Compound; Theory; Remark; Reaction energy for separately adsorbed reactants and products [eV]
*CH3C(CH2)O → *CH3C(CH)O + *H on the N/Ti-terminated TiN(100) facet; RPBE//rev-vdW-DF2; not checked against measurements; 0.88